Calculated properties

Compound & Space group & System & Theory & Remark & Result \\
\hline
NbWSi2C4 & P3m1 & neutral V(W), calculated in a cell of 32 atoms & TM & - & mean density of states in a window of roughly ±0.4 eV centred on EF 0.289 states/eV per atom \\
LaBrI2 & P21/m & (001) surface, 22.5 Å film & HSEsol+SOC & - & CBM depth below vacuum 3.58 eV \\
Cd4ZnHgSe5Te & Cm & - & OFR2 & doubtful: it includes the strain energy of another functional's geometry & mixing enthalpy with respect to Cm Cd4Zn2Se5Te and Cm Cd4Hg2Se5Te 5.247 meV per atom \\
Y8GeAs3Te3 & R-3m & neutral H(i), calculated in a cell of 30 atoms & DFT-r2SCAN & - & mean density of states in a window of roughly ±0.4 eV centred on EF 0.391 states/eV per atom \\
TiCu7Al5 & C2 & - & r2SCAN+D3(BJ)-ATM & - & mean density of states in a window of roughly ±0.4 eV centred on EF 0.334 states/eV per atom \\
Sc4RuCo & I422 & - & DFT-r2SCAN & - & cell length a 6.311 Å; c lattice constant 5.775 Å \\
Mg4PdAg2Sn & C2/m & - & DFT-r2SCAN & - & mean density of states in a window of roughly ±0.4 eV centred on EF 0.270 states/eV per atom \\
cubic Hf3N4 & - & Mg(Hf), substituted fraction x = 1/24 & DFT (LDA) & doubtful: it includes the strain energy of another functional's geometry & ΔE_sub 4.51 eV \\